DFT results

Within a calculation of effective masses (r²SCAN on HSE06's structure, without spin-orbit coupling), alpha-BiB₃O₆ in #5 is found to have a distance from the electrons' edge to the other spin's of 0.00 eV, an electrons' distance to the next band at their edge of 1.70 eV, a holes' least distance to the next band, among the states near their edge of 0.44 eV, a hole mass in the lightest direction of 1.20 mₑ, a hole mass in the heaviest direction of 34.99 mₑ and a distance from the holes' edge to the other spin's of 0.00 eV.
Within r²SCAN+rVV10, a neutral S vacancy in Ca15Mg6Sb4As2S12 in C2/m is found to have a change of the net moment by a vacancy of 0.00 μB.
Within DFT-r2SCAN, CeS₂ (cerium sulfide) in #14 (remark: the magnetic order is undecided) is found to have a largest atomic moment of 0.97 μB, a magnetisation of 0.17 T, a size of the spin polarisation at Fermi level of 97 % and a lead of parallel spins over the best other order of 0.3 meV per magnetic atom.
The (0001) surface of Nb₁₆Sn₅C₁₂ (niobium tin carbide) in #187 was studied in r²SCAN+rVV10, where its surface energy equals 0.43 J/m².
O8 Se2 Sn1 in #147 was studied in HSEsol, where its net magnetic moment equals 0.00 μB per atom.
Within r²SCAN, against HSE06's band edges, sodium at an interstitial site (Naᵢ) in CaFe2O4-type SrSc₂O₄ is found to have a defect's donor level, below the conduction-band bottom of 0.26 eV and a defect's deepest level, from the nearer band edge of 0.26 eV.
SrBi₂O₄ (strontium bismuth oxide) in #62 was studied in r²SCAN+rVV10, where its theoretical band gap equals 1.93 eV.
Within DFT-r2SCAN, K3Ir2H9 in R-3c is found to have a formation energy of -0.37 eV per atom.
B3 C3 Li2 in #193 (face: (0 0 1)) was studied in DFT-r2SCAN, where its mean surface energy of the equilibrium shape equals 1.44 J/m², its share of the equilibrium shape on its main form of face equals 41 %, its flatness of the equilibrium shape equals 2.34, its elongation of the equilibrium shape equals 1, its sphericity of the equilibrium shape equals 0.84 and its formation energy of a 5 nm particle equals -0.127 eV per atom.
YAlBr6 in C2/c was studied in DFT-r2SCAN, where its volume equals 40.6 Å³ per atom.
Within DFT-r2SCAN, the (001) surface of Cu15TaNb4S20 in P-4 is found to have a surface energy of 0.52 J/m².
Mn4VN5 in P63/mmc was studied in DFT-r2SCAN, where its formation energy equals -0.69 eV per atom.
Within DFT-r2SCAN, Ge1 Ir2 Ru1 Si1 Ti2(010) surface in #9 is found to have a work function of 4.34 eV.
The (213) surface of Ru₂NbGe (ruthenium niobium germanide) in #139 was studied in DFT-r2SCAN, where its work function equals 4.38 eV.
Cu₃Al₄O₈ (copper aluminum oxide) in #2 was studied in r²SCAN+U, where its formation energy equals -2.46 eV per atom.
Within the study of a defect (r²SCAN, against HSE06's band edges), nitrogen replacing oxygen (N_O) in La2 O5 S1 Se1 Zr2 in #107 is found to have a defect's formation energy in mid-gap, under the growth that favours it of 0.77 eV.
The (02-1) surface of Y₅TaWO₁₂ (yttrium tantalum tungsten oxide) in #2 was studied in DFT-r2SCAN, where its surface energy equals 1.25 J/m².
NiPb intermetallic in #129 was studied in DFT-r2SCAN, where its density equals 10.62 g/cm³, its energy above competing phases equals 47 meV/atom, its cohesive energy equals 3.69 eV/atom and its states at Fermi level equals 0.80 per eV per atom.
TlRe₂O₈ (thallium rhenium oxide) in #2 was studied in r²SCAN+rVV10, where its bulk modulus equals 16 GPa.
Cd2ZnO3 in Imm2 was studied in DFT-HSE06, where its net magnetic moment equals 0.00 μB per atom.
Within DFT-r2SCAN, Tm₈Te (thulium telluride) in #189 is found to have a density of 9.25 g/cm³ and a states at Fermi level of 0.88 per eV per atom.
Within DFT-PBEsol, Ca2 Ge1 N4 Sn1 in #82 is found to have a binding energy of a hydrogen-like donor of 19.6 meV, an orbital radius of a hydrogen-like donor of 24.3 Å and a static permittivity that screens a point charge of 15.2.
Within r²SCAN+rVV10, Hg₃BeSe₄ (mercury beryllium selenide) in #121 is found to have a density of 7.59 g/cm³, an energy above competing phases of 38 meV/atom and a cohesive energy of 2.50 eV/atom.
Ag1 Al1 S4 Te1 Zn3 in #1 was studied in the study of doping limits (r²SCAN, against HSE06's band edges), where its p-type doping limit above the valence-band top equals 1.11 eV, its n-type doping limit below the conduction-band bottom equals 1.00 eV and its lower doping limit equals 1.00 eV.